Computed values

A 2D sheet of trigonal ScAgP₂Se₆ [P3̄1c] (2 ML) was studied in r²SCAN+D3(BJ)-ATM, where its VBM depth below vacuum equals 5.91 eV.
As substituting for Ge in monoclinic ordered WGe₀.₅Si₁.₅ [P2₁/m] (1/4 substitution) was studied in r2SCAN, where its density of states N(E) averaged over approximately EF ± 0.4 eV equals 0.168 states/eV per atom.